RPA@r²SCAN predicts that HfTi2CN in Imm2 has an excess enthalpy over a mechanical mixture of Immm HfTi2N2 and Immm HfTi2C2 of -20.14 meV atom⁻¹.